Mo3MnAl2C2 in P3m1 by PET-OMat-S (machine-learned potential) -> atomic volume 13 Å3/atom
Bi6S2Te7 in C2/m, (100)-plane biaxial strain: -4.5% by GFN1-xTB (tight binding) -> strain energy per atom 5.469 meV atom⁻¹, mean in-plane normal stress in the tension-positive convention 0.025 GPa
Ni2BC in P-1 by r2SCAN -> density 6.928 g/cc, average nearest-neighbour interatomic distance 1.778 Å
W2Re2S5Te3 in P3m1 by SCAN+rVV10 -> atomic volume 20 Å3/atom
Sr2Ag2PSb in P-6m2 by HSE06 (remark: doubtful) -> computed lowest direct bandgap 0.282 eV
Ta6NiAs2 in P-62m by SevenNet-l3i5 (machine-learned potential) -> Hill shear modulus 45.24 GPa, polycrystalline Young's modulus (Hill) 126.1 GPa, elastic stiffness constant C11 255.1 GPa, elastic stiffness constant C12 179.5 GPa, elastic stiffness constant C13 165.9 GPa, elastic stiffness constant C33 254.4 GPa
C10H6O6 in C2/c by PET-OMAD-S+D3(BJ) (machine-learned potential) (remark: without LO-TO splitting) -> maximum zone-center phonon frequency (no LO-TO splitting) 3198 1/cm
CdHgS2 in Pna21 by r2SCAN -> m_h* (harmonic average over directions) 0.247 m₀
Nb6WFe in Amm2 by HSE06 -> electronic density of states near the Fermi level (within about 0.2 eV) 0.626 states/eV per atom
double perovskite Ba2CdWO6 by HSE06 -> atomic volume 15 Å3/atom
Rb3TaS4 in I-43m by AM05 -> formation enthalpy -1.3 eV/atom
MnCu2TeO6 in R3 by PBEsol -> atomic volume 10 Å3/atom
HfGeSi2O8 in I-4m2 by PBEsol -> atomic volume 10 Å3/atom
Ba2GaSn2 in Cmc21 by PET-MAD-S 1.6 (machine-learned potential) -> B_0 29 GPa
AuBi in P63/mmc by r2SCAN -> atomic volume 26 Å3/atom
NbMo2Te6 in P-6m2 by HSE06 (remark: doubtful: it includes the strain energy of another functional's geometry) -> formation enthalpy -0.4 eV/atom
TaMo in Fd-3m by OFR2 -> computed E_gap 0.0 eV
double perovskite Sr2CoNbO6 in Fm-3m by PBEsol (remark: doubtful) -> electron effective mass 0.46 m₀
GaAl4N2As3 in I-4m2, on the lattice of InAl4N2As3 by PBEsol -> computed E_gap 0.0 eV
ThRhAs in F-43m by r2SCAN -> formation enthalpy -1.2 eV/atom
Fe5Ni7 in Cmmm by PBEsol -> B_0 212 GPa
CO2-III in Cmce, ε_[100] = -2.4%, uniaxial by rev-vdW-DF2 -> electron effective mass 0.73 m₀
NaGeP in P63mc by r2SCAN -> electron effective mass 0.28 m₀
YLiGa in C2/m by PBEsol -> lowest zone-center optical phonon frequency (negative if imaginary) 71.22 1/cm
MoCo3Si5 in I-4m2 by SCAN+rVV10 -> formation enthalpy -0.4 eV/atom
HfSnSe2Te2 in Cm by MS-PBEl -> computed E_gap 0.0 eV
Y4RuNi3 in I4/mmm, I4/mmm chemical order, 42% hetero-pairs by SevenNet-l3i5 (machine-learned potential) -> atomic volume 20 Å3/atom
Al4BAs4Sb in R3m by PBEsol -> formation enthalpy -0.1 eV/atom
BaSrAgBi in F-43m, (111)-plane biaxial strain: -2% by LDA -> strain energy per atom 5.613 meV atom⁻¹, mean in-plane normal stress in the tension-positive convention -1.366 GPa
TiVS3Se in Pm by HSE06 (remark: doubtful: it includes the strain energy of another functional's geometry) -> formation enthalpy -1.2 eV/atom
Fe13Ga3 in Amm2, at a pressure of 5 GPa by r2SCAN -> longest Fe bond length in the first coordination shell 3.110 Å, ΔV/V -2.847 %
C6Cl4O2 in P21/c, at 3 GPa by vdW-DF-C09 -> electron effective mass 1.84 m₀